First-principles data

GGA-PBEsol gives Ru5 cluster adsorbed on the clean (001) surface of monoclinic WO$_3$ (non-reacted adsorption configuration) (remark: the same calculation in r2SCAN+rVV10 missed its lab check; an atom lies within the surface; the flat form isn't level) an energy of the heaped or upright form less the flat-lying form of -0.87 eV. transition-state theory with Eckart tunneling on ωB97M-V//ωB97X-D3(BJ) predicts that the reaction of WF$_6$ with CH$_3$SH to form W(CH$_3$S)F$_5$ and HF in the gas phase (remark: this method missed its lab check on rates) has a log10 of the reaction probability per collision (100 °C, high-pressure limit) of -18.7, a log10 of the reaction probability per collision (200 °C, high-pressure limit) of -15.8, a log10 of the reaction probability per collision (300 °C, high-pressure limit) of -13.9 and a log10 of the reaction probability per collision (400 °C, high-pressure limit) of -12.5. GGA-PBEsol gives GB diffusion of Nb in the Σ5 (210)[001] symmetric tilt GB of fcc Rh (remark: the same calculation in r2SCAN missed its lab check) a migration barrier of the pair of substitutional Nb and a vacancy on Rh sites (along [001]) of 1.43 eV, a migration barrier of the pair of substitutional Nb and a vacancy on Rh sites (along [1-20]) of 1.75 eV, a migration barrier of the Nb interstitial or interstitialcy (along [001]) of 1.34 eV and a migration barrier of the Nb interstitial or interstitialcy (along [1-20]) of 1.61 eV. r2SCAN+rVV10 on rev-vdW-DF2 geometries predicts that an ordered monolayer of the phosphonic acid C7H9O3P (R-PO(OH)2 → RPO3H* + ½ H2, R = benzyl) on bare Co(0001) surface (remark: not checked against measurements; a small difference, which magnifies errors) has a reaction energy per added molecule (on going from 3.17 to 3.81 per nm², negative if favourable) of -2.5 eV and a reaction energy per added molecule (on going from 3.81 to 4.76 per nm², negative if favourable) of -2.6 eV.